{"compound": "Si₃Zr₅", "space_group": "No. 162", "method": "r2SCAN meta-GGA", "density of states within about 0.4 eV of the Fermi level [states/eV per atom]": 0.477}
{"compound": "CaCoIrSi₂", "space_group": "No. 119", "method": "r2SCAN meta-GGA", "lattice constant a [Å]": 3.979, "lattice constant c [Å]": 9.985}
{"compound": "AsCa₂Rh₃", "space_group": "No. 166", "system": "neutral Rh vacancy, 24-atom host supercell, chemical potentials taken from the elemental phases", "method": "GGA-PBEsol", "defect formation energy [eV]": 1.2}
{"compound": "ordered BaMnAl₀.₅In₂.₅", "space_group": "No. 139", "method": "r2SCAN meta-GGA", "remark": "not the ground state", "Poisson's ratio (Hill average)": 0.248, "longitudinal speed of sound in a polycrystal [km/s]": 3.711, "transverse speed of sound in a polycrystal [km/s]": 2.147, "elastic Debye temperature [K]": 236.7}
{"compound": "(010)-oriented Ga₅InMg₆ surface", "space_group": "No. 12", "system": "film thickness 6.4 Å", "method": "HSE06 hybrid DFT", "density of states within about 0.2 eV of the Fermi level [states/eV per atom]": 0.396}
{"compound": "TlCdAsBr6", "space_group": "P312", "method": "HISS+SOC", "calculated band gap [eV]": 3.2}
{"compound": "ordered CaPd₂Sn₀.₅Ge₁.₅", "space_group": "No. 21", "system": "Zn atom occupying a Ge lattice site (4-fold site), 1 out of 9", "method": "GGA-PBEsol", "density of states within about 0.4 eV of the Fermi level [states/eV per atom]": 0.480}
{"compound": "(100)-oriented GaRhSr surface", "space_group": "No. 129", "system": "film thickness 17.4 Å", "method": "r2SCAN+SOC", "work function [eV]": 2.9}
{"compound": "ordered Ga₀.₅Al₁.₅BP₃", "space_group": "No. 5", "system": "C atom occupying a P lattice site (next to 2 Al and 2 B), 1 out of 18", "method": "r2SCAN meta-GGA", "remark": "doubtful", "substitution energy [eV]": 2.5}
{"compound": "(101)-oriented PtRh₄ surface", "space_group": "No. 87", "system": "film thickness 9.7 Å", "method": "DFT-LDA", "calculated band gap [eV]": 0.0}
{"compound": "CaPS₃", "system": "C atom occupying a P lattice site in a sheet, 1 out of 6", "method": "GGA-PBEsol", "remark": "doubtful: the cell's symmetry or starting geometry may have kept it from a lower structure", "ionization potential [eV]": 6.8}
{"compound": "(100)-oriented Cu₂HfS₃ surface", "space_group": "No. 11", "system": "film thickness 12.1 Å", "method": "r2SCAN+D3(BJ)-ATM", "calculated smallest direct gap [eV]": 0.708}
{"compound": "In2Ga3PSb4", "space_group": "Cm", "system": "neutral In vacancy (site 1 of 2), 30-atom cell", "method": "DFT-LDA", "remark": "doubtful", "net spin moment of the cell [μB]": 0.000, "largest spin moment on one atom [μB]": 0.000}
{"compound": "ordered InP₀.₂₅As₀.₅Sb₀.₂₅", "space_group": "No. 82", "system": "neutral native As interstitial, cell size N_atoms = 32", "method": "r2SCAN meta-GGA", "net spin moment of the cell [μB]": 0.926, "largest spin moment on one atom [μB]": 0.261}
{"compound": "MoO3-II", "space_group": "P21/m", "system": "Pt substituting for Mo, 25% Pt", "method": "DFT-LDA", "remark": "doubtful: the moment doesn't fit the electron count, so bands are partly filled on this k-mesh", "calculated gap between filled and empty levels [eV]": 0.000}
{"compound": "O₂PdRa", "space_group": "No. 63", "system": "N atom occupying an O lattice site, 1 out of 16", "method": "HSE06 hybrid DFT", "calculated widest gap near the Fermi level [eV]": 1.500, "calculated gap between filled and empty levels [eV]": 1.500, "net spin moment of the cell [μB]": 1, "largest spin moment on one atom [μB]": 0.616}
{"compound": "F₄H₄O₂RbV", "space_group": "No. 15", "system": "neutral F vacancy (site 2 of 2), cell size N_atoms = 24", "method": "r2SCAN+D3(BJ)", "net spin moment of the cell [μB]": 5, "largest spin moment on one atom [μB]": 2.218}
{"compound": "PtV₈", "system": "film with its surfaces parallel to the (101) planes, roughly 11 Å in thickness, corresponding to a {310} face of the cubic parent", "method": "GGA-PBEsol", "lattice constant a [Å]": 8.843, "lattice constant b [Å]": 9.343, "mean distance to the nearest neighbour [Å]": 2.460, "height between the outermost atoms [Å]": 10.06}
{"compound": "(010)-oriented Ba₂Se₃ surface", "space_group": "No. 36", "system": "film thickness 17.6 Å", "method": "r2SCAN meta-GGA", "remark": "doubtful: it includes the strain energy of another functional's geometry", "surface energy [J/m²]": 0.4}
{"compound": "InNiO₃", "space_group": "No. 161", "method": "r2SCAN meta-GGA", "largest spin moment on one atom [μB]": 0.997}
{"compound": "GaPdRhZn", "system": "film with its surfaces parallel to the (110) planes, thickness ~8 Å, Al replacing the outermost Ga atoms", "method": "HSE06 hybrid DFT", "remark": "doubtful", "density of states within about 0.2 eV of the Fermi level [states/eV per atom]": 0.299}
{"compound": "ordered Li₂TlAlSe₂.₅S₁.₅", "space_group": "No. 1", "method": "GGA-PBEsol", "volume [Å³ per atom]": 24}
{"compound": "EuIn₄", "system": "film with its surfaces parallel to the (110) planes, ~9 Å thick", "method": "HISS", "net moment [μB per atom]": 1.5}
{"compound": "(110)-oriented CoGeRuTi surface", "space_group": "No. 216", "system": "film thickness 6.3 Å", "method": "HSE06 hybrid DFT", "calculated band gap [eV]": 0.0}